Crystal & Case & Functional & Remark & Mo 3d5/2 core-level binding energy relative to E$_{F}$ (calibrated against one experimental peak) [eV] & Mo 3d5/2 binding energy shift relative to the substrate peak [eV] \\
\hline
bare Mo(110) surface & surface Mo atom (bonded to 10 Mo, and to Cl of the adsorbate; level with the adsorbate-free surface's top heavy atom; one of 4 alike) beside reacted TiCl4 (split into Cl2Ti (on Mo) and 2 × Cl (on Mo)), coverage 0.89 per nm² & RPBE ΔSCF on r2SCAN+rVV10 geometries & its lab check passed, but had no case like this; other products may be lower & 227.72 & -0.18 \\